Calculated properties

Q: What does r²SCAN give for Be2Si2AsP3 in C2?
A: The phononic thermal conductivity κph parallel to the crystallographic a axis at room temperature from the BTE at the r2SCAN level is 83.96 W/mK, the b-axis lattice thermal conductivity at room temperature from the Boltzmann transport equation with r2SCAN is 80.41 W/mK, the κph ∥ c (300 K, BTE, r2SCAN) is 85.08 W/mK, the mean free path above which phonons carry half of the heat at room temperature (Boltzmann transport, r²SCAN) is 558.2 nm, the isotropic average of the lattice thermal conductivity tensor at room temperature without isotopic disorder (phonon Boltzmann equation, r2SCAN meta-GGA) is 83.27 W/mK and the Γ_4ph/Γ_total of heat-carrying phonons (r2SCAN, 300 K) is 5 %.

Task: estimate the r2SCAN+rVV10 result for MgRb2GeTe4 in I-42m.
Answer: phononic thermal conductivity κph parallel to the crystallographic a axis at room temperature from the BTE at the r2SCAN level 0.82 W/mK, b-axis lattice thermal conductivity at room temperature from the Boltzmann transport equation with r2SCAN 0.82 W/mK, κph ∥ c (300 K, BTE, r2SCAN) 1.70 W/mK, mean free path above which phonons carry half of the heat at room temperature (Boltzmann transport, r²SCAN) 12.2 nm, isotropic average of the lattice thermal conductivity tensor at room temperature without isotopic disorder (phonon Boltzmann equation, r2SCAN meta-GGA) 1.13 W/mK and proportion of heat-carrying phonon scattering due to four-phonon interactions in an r2SCAN BTE calculation at room temperature 10.7 %

Task: estimate the r²SCAN result for LaRbS2 in R-3m.
Answer: phononic thermal conductivity κph parallel to the crystallographic a axis at room temperature from the BTE at the r2SCAN level 3.64 W/mK, b-axis lattice thermal conductivity at room temperature from the Boltzmann transport equation with r2SCAN 3.64 W/mK, κph ∥ c (300 K, BTE, r2SCAN) 2.01 W/mK, mean free path above which phonons carry half of the heat at room temperature (Boltzmann transport, r²SCAN) 22.1 nm and proportion of heat-carrying phonon scattering due to four-phonon interactions in an r2SCAN BTE calculation at room temperature 10.4 %

Q: What does r2SCAN+rVV10 give for BiAl2As in I-42d?
A: The phononic thermal conductivity κph parallel to the crystallographic a axis at room temperature from the BTE at the r2SCAN level is 20.30 W/mK, the b-axis lattice thermal conductivity at room temperature from the Boltzmann transport equation with r2SCAN is 20.30 W/mK, the κph ∥ c (300 K, BTE, r2SCAN) is 17.19 W/mK, the mean free path above which phonons carry half of the heat at room temperature (Boltzmann transport, r²SCAN) is 351.7 nm, the isotropic average of the lattice thermal conductivity tensor at room temperature without isotopic disorder (phonon Boltzmann equation, r2SCAN meta-GGA) is 19.26 W/mK and the proportion of heat-carrying phonon scattering due to four-phonon interactions in an r2SCAN BTE calculation at room temperature is 10.7 %.

Q: What does r²SCAN give for MgMoN2 in P63/mmc?
A: The phononic thermal conductivity κph parallel to the crystallographic a axis at room temperature from the BTE at the r2SCAN level is 67.25 W/mK, the b-axis lattice thermal conductivity at room temperature from the Boltzmann transport equation with r2SCAN is 67.25 W/mK, the κph ∥ c (300 K, BTE, r2SCAN) is 30.50 W/mK, the mean free path above which phonons carry half of the heat at room temperature (Boltzmann transport, r²SCAN) is 84.1 nm, the isotropic average of the lattice thermal conductivity tensor at room temperature without isotopic disorder (phonon Boltzmann equation, r2SCAN meta-GGA) is 67.14 W/mK and the proportion of heat-carrying phonon scattering due to four-phonon interactions in an r2SCAN BTE calculation at room temperature is 1.7 %.

Task: estimate the r²SCAN result for ZnIn3AsSe4 in P1.
Answer: phononic thermal conductivity κph parallel to the crystallographic a axis at room temperature from the BTE at the r2SCAN level 4.78 W/mK, b-axis lattice thermal conductivity at room temperature from the Boltzmann transport equation with r2SCAN 5.13 W/mK, κph ∥ c (300 K, BTE, r2SCAN) 5.51 W/mK, mean free path above which phonons carry half of the heat at room temperature (Boltzmann transport, r²SCAN) 117.3 nm, isotropic average of the lattice thermal conductivity tensor at room temperature without isotopic disorder (phonon Boltzmann equation, r2SCAN meta-GGA) 5.32 W/mK and proportion of heat-carrying phonon scattering due to four-phonon interactions in an r2SCAN BTE calculation at room temperature 9.1 %

Task: estimate the r²SCAN result for In2Ba3O6 in I4/mmm.
Answer: phononic thermal conductivity κph parallel to the crystallographic a axis at room temperature from the BTE at the r2SCAN level 2.61 W/mK, b-axis lattice thermal conductivity at room temperature from the Boltzmann transport equation with r2SCAN 2.61 W/mK, κph ∥ c (300 K, BTE, r2SCAN) 1.89 W/mK, mean free path above which phonons carry half of the heat at room temperature (Boltzmann transport, r²SCAN) 10.2 nm, isotropic average of the lattice thermal conductivity tensor at room temperature without isotopic disorder (phonon Boltzmann equation, r2SCAN meta-GGA) 2.37 W/mK and proportion of heat-carrying phonon scattering due to four-phonon interactions in an r2SCAN BTE calculation at room temperature 19.3 %

Task: estimate the r²SCAN result for CdBeGe2P4 in I-4.
Answer: phononic thermal conductivity κph parallel to the crystallographic a axis at room temperature from the BTE at the r2SCAN level 21.45 W/mK, b-axis lattice thermal conductivity at room temperature from the Boltzmann transport equation with r2SCAN 21.45 W/mK, κph ∥ c (300 K, BTE, r2SCAN) 17.59 W/mK, mean free path above which phonons carry half of the heat at room temperature (Boltzmann transport, r²SCAN) 398.9 nm, isotropic average of the lattice thermal conductivity tensor at room temperature without isotopic disorder (phonon Boltzmann equation, r2SCAN meta-GGA) 21.83 W/mK and proportion of heat-carrying phonon scattering due to four-phonon interactions in an r2SCAN BTE calculation at room temperature 6.4 %

Task: estimate the r2SCAN+rVV10 result for TaSr3As3O in Pnma.
Answer: phononic thermal conductivity κph parallel to the crystallographic a axis at room temperature from the BTE at the r2SCAN level 4.30 W/mK, b-axis lattice thermal conductivity at room temperature from the Boltzmann transport equation with r2SCAN 3.92 W/mK, κph ∥ c (300 K, BTE, r2SCAN) 2.31 W/mK, mean free path above which phonons carry half of the heat at room temperature (Boltzmann transport, r²SCAN) 34.5 nm, isotropic average of the lattice thermal conductivity tensor at room temperature without isotopic disorder (phonon Boltzmann equation, r2SCAN meta-GGA) 3.53 W/mK and proportion of heat-carrying phonon scattering due to four-phonon interactions in an r2SCAN BTE calculation at room temperature 5.8 %

Q: What does r2SCAN+rVV10 give for Zn2CdMg2Te5 in I-4m2?
A: The phononic thermal conductivity κph parallel to the crystallographic a axis at room temperature from the BTE at the r2SCAN level is 6.46 W/mK, the b-axis lattice thermal conductivity at room temperature from the Boltzmann transport equation with r2SCAN is 6.46 W/mK, the κph ∥ c (300 K, BTE, r2SCAN) is 3.79 W/mK, the mean free path above which phonons carry half of the heat at room temperature (Boltzmann transport, r²SCAN) is 84.8 nm, the isotropic average of the lattice thermal conductivity tensor at room temperature without isotopic disorder (phonon Boltzmann equation, r2SCAN meta-GGA) is 5.71 W/mK and the proportion of heat-carrying phonon scattering due to four-phonon interactions in an r2SCAN BTE calculation at room temperature is 23.1 %.

Q: What does r2SCAN+rVV10 give for Sn2Cd2AsP3 in C2?
A: The phononic thermal conductivity κph parallel to the crystallographic a axis at room temperature from the BTE at the r2SCAN level is 12.41 W/mK, the b-axis lattice thermal conductivity at room temperature from the Boltzmann transport equation with r2SCAN is 11.12 W/mK, the κph ∥ c (300 K, BTE, r2SCAN) is 12.29 W/mK, the mean free path above which phonons carry half of the heat at room temperature (Boltzmann transport, r²SCAN) is 328.6 nm, the isotropic average of the lattice thermal conductivity tensor at room temperature without isotopic disorder (phonon Boltzmann equation, r2SCAN meta-GGA) is 12.31 W/mK and the proportion of heat-carrying phonon scattering due to four-phonon interactions in an r2SCAN BTE calculation at room temperature is 17.3 %.

Q: What does r²SCAN give for Zr4Sr3BaO12 in Pm?
A: The phononic thermal conductivity κph parallel to the crystallographic a axis at room temperature from the BTE at the r2SCAN level is 2.81 W/mK, the b-axis lattice thermal conductivity at room temperature from the Boltzmann transport equation with r2SCAN is 2.51 W/mK, the κph ∥ c (300 K, BTE, r2SCAN) is 2.72 W/mK, the mean free path above which phonons carry half of the heat at room temperature (Boltzmann transport, r²SCAN) is 11.6 nm, the isotropic average of the lattice thermal conductivity tensor at room temperature without isotopic disorder (phonon Boltzmann equation, r2SCAN meta-GGA) is 2.69 W/mK and the proportion of heat-carrying phonon scattering due to four-phonon interactions in an r2SCAN BTE calculation at room temperature is 12.6 %.

Task: estimate the r²SCAN result for InZnAsTe in R3m.
Answer: phononic thermal conductivity κph parallel to the crystallographic a axis at room temperature from the BTE at the r2SCAN level 12.63 W/mK, b-axis lattice thermal conductivity at room temperature from the Boltzmann transport equation with r2SCAN 12.63 W/mK, κph ∥ c (300 K, BTE, r2SCAN) 10.14 W/mK, mean free path above which phonons carry half of the heat at room temperature (Boltzmann transport, r²SCAN) 188.1 nm, isotropic average of the lattice thermal conductivity tensor at room temperature without isotopic disorder (phonon Boltzmann equation, r2SCAN meta-GGA) 11.99 W/mK and proportion of heat-carrying phonon scattering due to four-phonon interactions in an r2SCAN BTE calculation at room temperature 13.2 %

Q: What does r²SCAN give for AlKTe2 in I4/mcm?
A: The phononic thermal conductivity κph parallel to the crystallographic a axis at room temperature from the BTE at the r2SCAN level is 0.84 W/mK, the b-axis lattice thermal conductivity at room temperature from the Boltzmann transport equation with r2SCAN is 0.84 W/mK, the κph ∥ c (300 K, BTE, r2SCAN) is 3.85 W/mK, the mean free path above which phonons carry half of the heat at room temperature (Boltzmann transport, r²SCAN) is 11.0 nm, the isotropic average of the lattice thermal conductivity tensor at room temperature without isotopic disorder (phonon Boltzmann equation, r2SCAN meta-GGA) is 1.86 W/mK and the proportion of heat-carrying phonon scattering due to four-phonon interactions in an r2SCAN BTE calculation at room temperature is 23.1 %.

Task: estimate the r²SCAN result for melilite-type ZnBa2Ge2O7.
Answer: phononic thermal conductivity κph parallel to the crystallographic a axis at room temperature from the BTE at the r2SCAN level 2.46 W/mK, b-axis lattice thermal conductivity at room temperature from the Boltzmann transport equation with r2SCAN 2.46 W/mK, κph ∥ c (300 K, BTE, r2SCAN) 1.98 W/mK, mean free path above which phonons carry half of the heat at room temperature (Boltzmann transport, r²SCAN) 42.7 nm, isotropic average of the lattice thermal conductivity tensor at room temperature without isotopic disorder (phonon Boltzmann equation, r2SCAN meta-GGA) 2.32 W/mK and proportion of heat-carrying phonon scattering due to four-phonon interactions in an r2SCAN BTE calculation at room temperature 11.0 %

Task: estimate the r²SCAN result for magnesium hafnate (MgHfO3) in R3c.
Answer: phononic thermal conductivity κph parallel to the crystallographic a axis at room temperature from the BTE at the r2SCAN level 11.34 W/mK, b-axis lattice thermal conductivity at room temperature from the Boltzmann transport equation with r2SCAN 11.34 W/mK, κph ∥ c (300 K, BTE, r2SCAN) 13.55 W/mK, mean free path above which phonons carry half of the heat at room temperature (Boltzmann transport, r²SCAN) 71.6 nm, isotropic average of the lattice thermal conductivity tensor at room temperature without isotopic disorder (phonon Boltzmann equation, r2SCAN meta-GGA) 12.17 W/mK and proportion of heat-carrying phonon scattering due to four-phonon interactions in an r2SCAN BTE calculation at room temperature 3.9 %